## orthorhombic TiMoRuIr5 (Pmm2)
r²SCAN results
density of states within about 0.2 eV of the Fermi energy: 0.498 states/eV per atom

## NaCaTlSn (F-43m)
mBJ results
remark: doubtful: the gap is so narrow that the bands may be inverted
harmonic average of the effective mass of holes over crystal directions: 0.115 m0

## monoclinic La2NiPtO6 (C2/m), parallel spins
LMBJ results
magnetization M: 0.20 μB per atom

## triclinic C6H16O14 (P-1), under an applied pressure of 2 GPa
r²SCAN results
electron effective mass m*: 0.68 m0